DFT results

crystal  symmetry  case  method  remark  result
Fe<sub>2</sub>PCl  P4mm  sheet, 3-layer stack  r2SCAN+rVV10  doubtful  electron work function 3.56 eV
ZnCd<sub>2</sub>MgS<sub>3</sub>O  Pm  -  MACE-MPA-0 (machine-learned potential)  -  mean atomic volume 22.0 A^3/atom
In<sub>2</sub>Sc<sub>2</sub>YN<sub>5</sub>  R-3m  -  PBEsol  -  calculated widest gap in the density of states around E<sub>F</sub> 1.248 eV; calculated gap between the highest occupied and lowest unoccupied levels 1.248 eV
Ge<sub>2</sub>Sn  P-3m1  -  PBE  -  mean atomic volume 28.1 A^3/atom